Hg2SeTe (space group P-4m2), on the lattice of Cd2SeTe; DFT-PBE; average distance from each atom to its closest neighbor: 2.750 Å; mean bond length between the Hg site and its 4 nearest neighbours: 2.778 Å
ZnPtZr₄ (space group C2/m); PET-OMat-S (machine-learned potential); E_f: -0.5 eV atom⁻¹
ordered CdS₀.₅Se₀.₅ (space group R3m); DFT-PBEsol; calculated Eg: 0.6 eV
MnBi2S4, sheet; revTPSS; highest spin magnetic moment among all atomic sites: 4.274 Bohr magnetons
S (space group P3₁21); PBE+D3(BJ) (remark: doubtful); lattice parameter a: 4.327 Å
ordered Hf₀.₂Zr₀.₈N (space group R-3m), -1% biaxial strain in the (0001) plane; DFT-PBE; density of states N(E) averaged over approximately EF ± 0.2 eV: 0.345 states/eV per atom; elastic strain energy: 3.466 meV per atom; mean in-plane normal stress in the tension-positive convention: -4.559 GPa
TiO2 (space group Fd-3m); DFT-PBEsol; calculated Eg: 3.3 eV; vs experimental value: TiO2 (phase not stated): band gap = 3.2 eV
Sn3CdMgSe5 (space group Cm); DFT-PBE; mean bond length between the Mg site and its 5 nearest neighbours: 2.815 Å
SnMgSeTe (space group Ima2); SevenNet-0 (machine-learned potential) (remark: without LO-TO splitting); ω_max(Γ): 272 1/cm
PtRhMo₂ (space group Pmm2), -1.6% biaxial strain in the (100) plane; RPBE (remark: doubtful); Fermi-surface average of vF: 4.263 10⁵ m/s
AlGa₂LuO₆ (space group R3); DFT-PBE; density ρ: 6.939 g/cm3; average distance from each atom to its closest neighbor: 1.954 Å; lattice parameter a: 5.168 Å; c-axis lattice parameter: 13.58 Å; mean bond length between the Lu site and its 6 nearest neighbours: 2.219 Å
ordered Zn₀.₅Cd₀.₅Te (space group R3m); DFT-PBEsol; ΔE relative to P-4m2: 7.56 meV per atom